Computed values

crystal	space group	functional	average volume per atom [Å³ per atom]
indium tantalum sulfide InTaS2	P-6m2, no. 187	r2SCAN+rVV10	20.5